DFT results

monoclinic Nb2WCu2Al4 in Cm
functional: SevenNet-l3i5 (machine-learned potential)
Debye temperature ΘD from the average sound velocity: 344.5 K